Calculated properties

Ba4SeO3 [Pm-3m, no. 221] | DFT (PBE) | CBM effective mass 0.48 m_e